DFT results

KCaNb2O6 (space group Cmmm), +3% shear strain between [010] and [001] | PBEsol+DMFT | max. long-lived d moment (PM state) 0.119 μB | largest equal-time local magnetic moment of any d shell 1.421 μB | quasiparticle mass renormalization 1.133
Ru2RhNi2Ga5 (space group R-3m), +0.5% strain applied along the [0001] axis | PBEsol+DMFT | max. long-lived d moment (PM state) 0.076 μB | largest equal-time local magnetic moment of any d shell 1.433 μB | quasiparticle mass renormalization 1.196